Computed values

Q: What does TASK give for a C vacancy near the interface of SiO2 on the polar faces of 4H-SiC (5.8 Å into the 4H-SiC from interface 2, the C face, (000-1), of 4H-SiC against SiO2, at a site bonded to 4 Si) (remark: one site in one model; shallow levels aren't counted)?
A: The most stable defect charge state at the valence-band edge of 4H-SiC is 2 e and the equilibrium charge state at EF = EC in 4H-SiC is -2 e.